With RPBE, we obtain for the (110) surface of bcc chromium (22.1 Å film) (remark: doubtful) an electronic density of states near the Fermi level (within about 0.2 eV) of 0.809 states/eV per atom.

Calculations on SmCd (Pm-3m) with DFT-PBE yield an electronic density of states near the Fermi level (within about 0.2 eV) of 3.856 states/eV per atom, a Fermi velocity averaged over the Fermi surface of 0.935 10⁵ m/s, a spin polarization around the Fermi energy of 84.27 % and a largest on-site spin moment of 5.519 μB.

With DFT (LDA), we obtain for the (010) surface of Au2Ag (Immm) (6.1 Å film) an electronic density of states near the Fermi level (within about 0.2 eV) of 0.312 states/eV per atom.

With DFT (LDA), we obtain for the (001) surface of Ni3Sn4 (C2/m) (15.3 Å film) an electronic density of states near the Fermi level (within about 0.2 eV) of 0.610 states/eV per atom.

Calculations on the (001) surface of delta-hafnium nitride (6.8 Å film) with DFT-PBE yield an electronic density of states near the Fermi level (within about 0.2 eV) of 0.339 states/eV per atom.

With DFT-r2SCAN, we obtain for the (112̄0) surface of rhombohedral MnFeSSe (R3m, #160) (5.2 Å film) an electronic density of states near the Fermi level (within about 0.2 eV) of 0.290 states/eV per atom, a spin polarization around the Fermi energy of 41.75 % and a largest on-site spin moment of 3.747 μB.

Calculations on a film, in (100) orientation, of zirconium trialuminide (about 8 Å thick, with Ir for the outermost Al) with DFT (LDA) yield an electronic density of states near the Fermi level (within about 0.2 eV) of 0.715 states/eV per atom.

Calculations on the (111) surface of cubic scandium (Fm3̄m, #225) (5.4 Å film) with DFT (LDA) yield an electronic density of states near the Fermi level (within about 0.2 eV) of 2.388 states/eV per atom.

Calculations on a 2D form of trigonal SnTi₃S₈ (P3̄m1, #164) (2 layers) with optB88-vdW (remark: doubtful) yield an electronic density of states near the Fermi level (within about 0.2 eV) of 0.085 states/eV per atom.

With LDA (VWN), we obtain for the (010) surface of orthorhombic MoW (Cmmm, #65) (11.1 Å film) an electronic density of states near the Fermi level (within about 0.2 eV) of 0.766 states/eV per atom.

With DFT-PBE, we obtain for hexagonal VNb₃N₄ (P6̄m2, #187) an electronic density of states near the Fermi level (within about 0.2 eV) of 0.147 states/eV per atom.

With DFT-r2SCAN, we obtain for the (001) surface of orthorhombic tin (Cmce, #64) (12.9 Å film) (remark: doubtful) an electronic density of states near the Fermi level (within about 0.2 eV) of 0.575 states/eV per atom.